- hexagonal NbN(10-10)/hexagonal Ru2B3(10-12): r2SCAN+rVV10 work of separation 2.81 J/m², shortest distance across 1.45 Å, contact potential 0.22 eV
- tetragonal YSi2(001)/tetragonal Ni2B(101): r2SCAN+rVV10 work of separation 4.39 J/m², shortest distance across 2.10 Å, contact potential -0.45 eV
- tetragonal CdZnTe2(100) [zincblende (110)]/tetragonal MgF2(110): r2SCAN+rVV10 work of separation 0.58 J/m², shortest distance across 2.39 Å, interface dipole -0.42 eV
- B2 ErMg(100)/perovskite LaRhO3(100): r2SCAN+rVV10 (remark: this method failed a lab check: work of separation) work of separation 5.88 J/m²